First-principles data

* zirconium vanadium nitride (ZrV2N) (space group No. 65): PBEsol (remark: without LO-TO splitting) top optical phonon 640 cm-1
* Hf3ZrSe3Te5 (space group No. 156), at 1 GPa: optPBE-vdW density of states within about 0.4 eV of the Fermi level 0.259 states/eV per atom
* hcp La (space group P63/mmc): PBEsol mean Fermi velocity 3.553 10⁵ m/s, shear modulus (Hill average) 12.91 GPa, Young's modulus (Hill average) 33.34 GPa, elastic constant C11 47.34 GPa, elastic constant C12 10.03 GPa, elastic constant C13 18.98 GPa; vs lab value: La (dhcp, P63/mmc): shear modulus = 14.9 GPa; La (hexagonal, P63/mmc): Young's modulus = 38.4 GPa (298 K)
* SrLa2Cu3Ag3 (space group P-62m), +0.8% uniaxial strain along [11-20]: PBEsol calculated band gap 0.00 eV
* C2H2N6O4 (space group No. 14), at 6 GPa: LDA calculated smallest direct gap 2.601 eV
* Fe-Pd-Ni compound Fe2Pd3Ni3 (space group No. 47): vdW-DF-cx density of states within about 0.2 eV of the Fermi level 0.841 states/eV per atom, spin polarisation near the Fermi level -62.75 %, largest spin moment on one atom 3.054 μB
* lanthanum iridium iron boride (LaIrFeB2) (space group No. 119): r2SCAN density 9.170 g/cm³, mean distance to the nearest neighbour 2.286 Å, lattice constant a 3.812 Å, lattice constant c 10.18 Å, mean distance from the La site to its 16 nearest neighbours 3.199 Å
* copper indium gallium oxide (CuIn4GaO8) (space group No. 216): BEEF-vdW largest spin moment on one atom 0.244 μB